Calculated properties

GGA-PBEsol gives the (110) facet of CrFe5Al4 in P4/mmm, No. 123 (t_film = 8.0 Å) (remark: doubtful) a net moment of 0.47 μB/atom.
BEEF-vdW gives Ti2GaSi2 in C2/m, No. 12 a density of states within about 0.4 eV of the Fermi level of 0.554 states/eV per atom.
rVV10 predicts that a sheet of PtV2Te6 in C2/m, No. 12 (1-layer) has a cleavage energy of 0.52 J/m2.
HSE predicts that MnFe in P-6m2, No. 187 has a density of states within about 0.2 eV of the Fermi level of 0.845 states/eV per atom and a mean Fermi velocity of 4.790 10⁵ m/s.
r²SCAN predicts that a neutral palladium antisite on the sulfur site (Pd_S) (next to 1 Ag and 3 V) in V2PdAgS4 in P-3m1, No. 164 (calculated in a cell of 32 atoms) has a mean outward shift of the defect site's first shell of neighbours of 0.148 Å and a largest shift of a host atom of 0.154 Å.
LDA predicts that MgYScAl in F-43m, No. 216 has a density of states within about 0.2 eV of the Fermi level of 0.671 states/eV per atom and a mean Fermi velocity of 3.043 10⁵ m/s.
GGA-PBEsol gives ordered MgAl0.5Ga1.5O4 in Cm, No. 8 an energy of formation of -2.40 eV/atom.
MS0 gives Te2O3F2 in P-1 (remark: doubtful: it includes the strain energy of another functional's geometry) an energy of formation of -1.49 eV/atom.